## hexagonal GaN (gallium nitride) in P63mc, Ga primary knock-on atom (PKA), wurtzite structure, bonded to 4 N, 192-atom cell at 0 K, kicked along [-0.52 1 -0.48 0.13], 41° from pointing at a bonded neighbour, on a line that passes 0.5 Å from the Ga atom 3.2 Å ahead, one trajectory after a recoil of 46.9 eV
PBEsol on r²SCAN geometries results
remark: not checked against measurements
highest potential energy of any trajectory frame, referenced to the ideal crystal: 34.39 eV

## formation of Hhfac* and HCOO* from hfac* and HCOOH* on Ir(100), Hhfac: hexafluoroacetylacetone (enol), hfac: hexafluoroacetylacetonate
harmonic transition-state theory on RPBE//rev-vdW-DF2 results
log10 of the forward rate coefficient in s⁻¹ per surface site at 200 °C, for unit coverages of the reactants: 8.2
log10 of the forward rate coefficient in s⁻¹ per surface site at 300 °C, for unit coverages of the reactants: 8.9
log10 of the forward rate coefficient in s⁻¹ per surface site at 400 °C, for unit coverages of the reactants: 9.3
log10 of the reverse rate constant in s⁻¹ at 300 °C, per site at unit coverages: 6.4

## monoclinic HfO2, defect pair of a Sc-on-Hf substitution and a Ti-on-Hf substitution (ScHf–TiHf), charge 0, spin 1/2, about C1 symmetry, nucleus: O with 3 Hf at 2.05 to 2.20 Å, 2.6 Å from the atom with the most spin
r²SCAN on HSE06 geometries results
remark: a lower, rearranged state exists; in a test radical the isotropic part was over 25% off the all-electron value
¹⁷O A_iso: -21.4 MHz
anisotropic ¹⁷O hyperfine coupling constant b (A∥ = a + 2b): -17.9 MHz

## (SH + H)/Ge(100)-(2×1) (one pair per dimer, all SH on one side of the row), Cl atom (in ClMoO2; bonded to Mo) of the adsorbed product of the step S-H* + MoO2Cl2 → S-MoO2Cl* + HCl, coverage 0.78 per nm²
PBEsol ΔSCF on r²SCAN+rVV10 geometries results
remark: not checked against measurements; the product may have lower forms; less sure, as electrons probably drifted into a level that the hole pulls down
chemical shift ΔEb of the chlorine 2p3/2 binding energy relative to chlorine bonded to molybdenum in MoO2Cl2 vapour: -2.42 eV

## cubic Cu in Fm-3m, Cu-site Fe at the energy barrier top for 1/2[1-10] shear on (110)
PBEsol on r²SCAN geometries results
remark: not checked against measurements
segregation energy at the site closest to the fault plane (negative = bound): 0.089 eV

## SiH2I2 at the mono-Cl-terminated Si(111) surface, one Cl per topmost Si, coverage 0.87 per nm², intact
r²SCAN+rVV10 results
remark: not checked against measurements
adsorbate binding energy Eb (more negative = stronger binding): -0.32 eV

## bare W(100) surface, one impact of a neutral 25 eV He atom, incident along the normal, on a line that passes 1.86 Å from W at the top and 1.99 Å from W at the top, slab at 0 K, depths below the host's highest atom, negative above it
r²SCAN molecular dynamics results
remark: one trajectory, not a mean
potential energy gained by the system at time 12.4 fs: 13.19 eV
potential energy gained by the system at time 14.9 fs: 7.34 eV
potential energy gained by the system at time 28.4 fs: 22.43 eV
potential energy gained by the system at time 50.9 fs: 9.43 eV
potential energy gained by the system at time 125.9 fs: 14.51 eV
potential energy gained by the system at time 276.3 fs: 13.30 eV

## single W interstitial in borosilicate glass containing four B per 15 Si atoms, charge 0, mean over cells
r²SCAN+rVV10 on r²SCAN geometries results
remark: not checked against measurements; the glass is a bond-switching model; a saddle is unconfirmed
migration energy barrier to a distance of 10 Å, referenced to the lowest site: 3.70 eV

## clean NiSi(010) surface (indexed in Pnma with b as the shortest axis), I atom (bonded to Hf, and to Ni and Si of the surface) of intact adsorbed HfI4, coverage 0.89 per nm²
r²SCAN ΔSCF on r²SCAN+rVV10 geometries results
remark: not checked against measurements; the thin slab distorts; the surface is metastable, as it has a lower form; partly dissociated, with a bond stretched by over 18%; at best metastable, as a reacted form is lower
I 3d5/2 BE shift (after adding the work function of the surface without adsorbates, reference: I attached to Hf in HfI4 vapor): -2.30 eV
I 3d5/2 BE shift, initial-state part (adsorbate-free surface WF added, reference: I bonded to Hf in gas-phase HfI4): 0.28 eV
I 3d5/2 BE shift due to final-state effects, referenced to I bound to Hf in HfI4 vapor (WF of the adsorbate-free surface added to the BE): -2.58 eV

## sphalerite ZnSe, Cu-on-Zn substitution (CuZn), net spin 1 μB at charge 0 and 0 μB at charge -1
HSE06 results
remark: such barriers missed their lab check, and real ones can be far lower
non-radiative hole-capture barrier by Marcus theory, starting from charge state -1: 0.25 eV

## (Mg, W)-codoped GaN in the rocksalt structure (37.5% and 12.5% of cation sites, respectively), stress-free, one quasi-random Ga24Mg18W6N48 cell
r²SCAN+rVV10 results
effective coordination number (ECN) of Ga: 5.4
mean bond distance of Ga to its bonded neighbours: 2.096 angstrom
effective coordination number (ECN) of Mg: 5.8
mean bond distance of Mg to its bonded neighbours: 2.188 angstrom
effective coordination number (ECN) of W: 4.8
mean bond distance of W to its bonded neighbours: 1.977 angstrom

## the first intermediate in the aqueous oxidation of the Ge-Si bond of GeH(OH)2-SiH3 (a cluster model of SiGe) by H2O2, 3 further explicit waters, etchant at 1 mol/L, multistep oxidation; at this point: with the bond whole
B3LYP-D4/C-PCM results
Ge–Si distance to the leaving group: 2.740 angstrom

## amorphous SiO2 with 4.1 OH per nm², reaction O-SiH2Me* + H2O → O-SiHMe(OH)* + H2 (co-reactant's ligand exchange; following O-H* + SiH3Me → O-SiH2Me* + H2; the grafted Si is bonded to one O of the surface), 1.45 nm² cell
RPBE//r²SCAN+rVV10 results
remark: not checked against measurements; one patch of a glass that a learned potential made
adsorption energy E_ads of the reactant (negative = exothermic): -0.26 eV
energy of reaction ΔEr (reactants and products both separated): -1.04 eV
net energy change from isolated reactants to isolated products at the most favorable site examined: -0.97 eV
energy of the adsorbed products relative to the separated reactants, prior to desorption: -1.04 eV
E_des of the gas-phase product: 0.00 eV

## HfZrO4 in Cmmm, Li on Hf's site
DD-RSH-CAM results
E(0/+) - E_VBM: 1.69 eV
E_CBM - E(0/+): 4.83 eV

## HfO2 with an interfacial layer of SiO2 on Si0.75Ge0.25(001) strained to match silicon, O atom (bonded to 1 Si at 1.60 Å and 1 Hf at 1.93 Å with an angle of 130°; 2.8 Å from the defect's centre; 2.4 Å into the amorphous SiO2 from the SiO2/HfO2 interface nearest the channel's lower face) at interstitial H (charge -1; 2.0 Å into the amorphous SiO2 from the Si0.75Ge0.25/SiO2 interface at the channel's lower face) in a stack
PBEsol ΔSCF on HSE06 geometries results
remark: atoms' shifts narrowly missed their lab check; one small model of the interface; the alloy is an ordered stand-in; atoms move off their sites
O 1s binding energy shift with respect to the average peak position within the amorphous SiO2 on top of the channel without the defect: -1.76 eV
initial-state (ground-state) contribution to the O 1s CLS vs. the mean line in defect-free amorphous SiO2 on the upper face of the channel: -1.23 eV
final-state (core-hole screening) term of the O 1s binding-energy shift relative to the average line in the amorphous SiO2 on the channel's top face without the defect: -0.53 eV

## 4H-SiC(0001), with one OH on each top Si atom, band of the rock of CH3 bonded to Si (mixed with the Si-O stretch of OH bonded to Si; the highest in wavenumber of 3 such; 3 modes per cell) at the reacting site after the step O-H* + SiMe3(NMe2) → O-SiMe3* + HNMe2, 1.0 nm² cell
r²SCAN+rVV10 results
remark: an idealized termination; the product may have lower forms
relative weight of the specified vibration in the band: 60 %

## ZB GaAs, W-on-Ga substitution (WGa), net spin 2 μB at charge +1 and 1 μB at charge 0
r²SCAN results
remark: the spin is unsure; such energies were too low in their lab check
photon energy of vertical emission on electron capture at charge +1, if radiative: 0.13 eV
Franck-Condon photoionization energy for electron release from charge 0: 0.26 eV
vertical PL energy, valence band hole captured by the defect at q = 0: 0.70 eV
vertical photoionisation energy for hole release from charge state +1: 0.83 eV

## Zn(Me-amd)(C2H5)(ads) → Zn(Me-amd)(ads) + C2H5(ads) on Co(0001), Me-amd: N,N'-dimethylacetamidinate
r²SCAN+rVV10//rev-vdW-DF2 results
remark: the same calculation in rev-vdW-DF2 missed its lab check; an earlier saddle may be higher; a reactant or product has no intact minimum
TS energy vs. gas-phase reactant: -1.44 eV

## amorphous In-Ga-O with In:Ga = 1:1, Ga atom (bonded to 4 O; 2.34 Å from the defect) at an O vacancy holding two H (charge +2; as one H on metal and a hydroxyl; the missing O was bonded to 3 In and 1 Ga; nearest metals In at 2.0 Å, In at 2.2 Å, Ga at 2.4 Å, In at 2.8 Å and In at 3.8 Å)
HSE06 on r²SCAN geometries results
remark: such values missed their lab check; a learned potential made the glass
⁷¹Ga C_Q: -21.4 MHz

## O2 adsorbed on Rh(100)
rev-vdW-DF2 results
ΔE_ZPE upon adsorption: 0.05 eV
sum of net atomic Bader charges over the adsorbate: -0.63 e
work function shift on adsorption at 1 adsorbate per 1.16 nm²: 0.22 eV
harmonic ν_max of the adsorbate: 812 cm^-1

## bare (0001)-oriented β-Si3N4 surface, C atom (bonded to 2 H and C, and to Si of the surface) of intact adsorbed C2H4, coverage 0.67 per nm²
r²SCAN ΔSCF on r²SCAN+rVV10 geometries results
remark: its lab check passed, but had no case like this; the surface is metastable, as it has a lower form
binding energy Eb of the carbon 1s level with respect to the vacuum level of the surface without adsorbates (calibrated to one measured line): 289.38 eV

## InGaZnO4 (R3m) with P on 11.1% of the Zn sites (1.4×10²¹ cm⁻³), crystal with Ga and Zn in separate layers, periodic array of neutral dopants, at the undoped r2SCAN lattice, site symmetry m, no spin-orbit coupling
LAK on r²SCAN geometries results
remark: not checked against measurements; the host is distorted throughout the cell; another form is close in energy, and other methods may prefer it; the valence band edge is ill-defined
calculated band center of the second-lowest in-gap dopant band relative to E_VBM: 1.24 eV
calculated bottom of the second-lowest impurity band in the gap above the valence band edge: 1.01 eV
calculated top of the second-lowest impurity band in the band gap, measured from the valence band maximum: 1.30 eV
fractional occupancy of the second-lowest impurity band within the band gap: 100 %
P site projection of the second-lowest in-gap defect band: 30 %
phosphorus-neighbour weight of the 2nd-lowest impurity band in the gap: 50 %

## solid Ru(C17H29)(C13H19) (C17H29 has SMILES CC(C)(C)c1cc(C(C)(C)C)[c-](C(C)(C)C)c1, C13H19 has SMILES C=C(C)[CH-]C1=CCC2CC1C2(C)C), molecular crystal, space group P212121, 4 formula units per primitive cell, hypothetical packing copied from the Fe analogue
rev-vdW-DF2 results
remark: this method missed its lab check on differences between like compounds; this functional's sublimation energies depend on the pseudopotentials
sublimation energy excluding zero-point and thermal contributions: 142.3 kJ mol⁻¹
ΔH_subl at 298 K (est., static energy less 2RT): 137.3 kJ mol⁻¹
E_coh (relative to isolated molecules at the in-crystal geometry): 145.4 kJ mol⁻¹
energy change on relaxing an isolated molecule from its crystal geometry: -3.2 kJ mol⁻¹

## sinoite (Si2N2O), defect pair of an Al-on-Si substitution and a P-on-Si substitution (AlSi–PSi), charge -1, spin 1/2, about C1 symmetry, nucleus: N with 2 Si at 1.69 to 1.70 Å and 1 P at 1.89 Å, 1.89 Å from the atom with the most spin
PBEsol on HSE06 geometries results
remark: this charge is never the stable one
isotropic ¹⁴N hfcc: 89.3 MHz
nitrogen-14 anisotropic hyperfine parameter (A∥ − a)/2: 9.43 MHz
e²Qq/h (¹⁴N): -2.27 MHz
atomic spin population (Voronoi partitioning): 0.215 electrons

## amorphous In-Ga-Zn-O (In:Ga:Zn = 10:1:1), Zn atom (bonded to 5 O; to 4 O without the defect; 3.73 Å from the defect) at an O vacancy (charge +2; the missing O was bonded to 4 In; nearest metals In at 2.0 Å, In at 2.2 Å, In at 2.3 Å, In at 2.3 Å and Ga at 3.4 Å)
LAK on r²SCAN geometries results
remark: such values missed their lab check; a learned potential made the glass; the sign means little, as η is near 1
⁶⁷Zn quadrupole coupling constant (C_Q): -16.4 MHz

## gaseous CH3C≡CH, name: propyne
binary-encounter-Bethe (BEB) theory on G0W0 levels//ωB97X-D3(BJ) results
remark: not checked against measurements
σ_ion (total, electron impact, 100 eV): 7.16 Å²
σ_ion (total, electron impact, 200 eV): 5.63 Å²
σ_ion (total, electron impact, 500 eV): 3.28 Å²
σ_ion (total, electron impact, 1000 eV): 1.98 Å²

## Na2Si2O5 (amorphous), reaction Si-O + HF → Si-F + H-O of one molecule with one Si-O bond, at one 1.61 Å bond picked as typical, with the attacked Si bonded to 4 O, and the leaving O to 2 Si at an angle of 162° to the bond
r²SCAN+rVV10 results
remark: barely checked against measurements; a learned potential made the glass; other bonds change too; probably about 0.2 eV too low, to judge by coupled cluster on molecules; the search is unsure in glasses with a metal; leaves out any barrier to the bond's final parting; a higher saddle may lie on the way
TS energy (relative to the isolated molecule and bare glass): 0.78 eV

## bare Mo(110) surface, band of the rock of CH3 bonded to N (mixed with the antisymmetric N-C stretch of CH3 bonded to N; the 4th highest in wavenumber of 4 such; one mode per cell) at the reacting site after the step SiMe3(NMe2) → SiMe3* + NMe2*, 1.1 nm² cell
rev-vdW-DF2 results
remark: not checked against measurements; the product may have lower forms
out-of-plane IR intensity per cell: 0.0 km/mol

## AlN(10-10) fully covered by NH2 on the top Al sites and H on the top N sites, one per site, reaction N-H* + N-Hf(NH2)3* → (N)2Hf(NH2)2* + NH3 (condensation; following N-H* + HfCl4 → N-HfCl3* + HCl and then N-HfCl3* + NH3 → N-HfCl2(NH2)* + HCl and then N-HfCl2(NH2)* + NH3 → N-HfCl(NH2)2* + HCl and then N-HfCl(NH2)2* + NH3 → N-Hf(NH2)3* + HCl; the grafted Hf is bonded to one NH and one NH2 of the surface), 0.93 nm² cell
r²SCAN+rVV10 results
remark: not checked against measurements; the path ends above the lowest product, and the step's own rise may be far lower
overall energy barrier including desorption (largest rise from any state to a later one): 1.50 eV

## amorphous In-Ga-Zn-O (In:Ga:Zn = 5:1:6), In atom (with a share of the trapped electrons; neighbours O at 2.16, 2.18 and 2.21 Å; nearest metal Zn at 3.06 Å; 2.33 Å from the defect) at an O vacancy holding two H (charge 0; as one H on metal and a hydroxyl; the missing O was bonded to 2 In and 1 Ga; nearest metals Ga at 1.9 Å, In at 2.3 Å, In at 2.5 Å, Zn at 3.2 Å and Zn at 3.8 Å)
r²SCAN ΔSCF results
remark: not checked against measurements; a learned potential made the glass; it may ionize in a larger cell
In 3d core-level binding energy shift relative to the In average in the defect-free film: -1.01 eV

## SiH3N(CH3)2* dissociation to SiH2N(CH3)2* + H* on the (100) face of Ni-terminated δ-Ni2Si, axes chosen so that b < a < c, carrying 5.7 Cl per nm², 1.05 nm² cell
optB88-vdW//rev-vdW-DF2 results
remark: the same calculation in rev-vdW-DF2 missed its lab check on clean surfaces' barriers; the layer rearranges into a higher form than its reference, and a lower one may exist
TS energy vs. gas-phase reactant: -1.70 eV
ΔETS relative to the clean surface (gas-phase reference for both): 0.28 eV

## amorphous In-Ga-Zn-O (In:Ga:Zn = 1:3:2), Zn atom (bonded to 3 O; to 4 O without the defect; 1.84 Å from the defect) at an O vacancy (charge 0; the missing O was bonded to 1 In and 2 Zn; nearest metals Zn at 1.8 Å, In at 1.8 Å, Zn at 1.8 Å, In at 3.4 Å and In at 3.4 Å)
r²SCAN results
remark: such values missed their lab check; a learned potential made the glass
⁶⁷Zn quadrupole coupling constant (C_Q): 14.9 MHz
asymmetry parameter of the nuclear quadrupole interaction: 0.59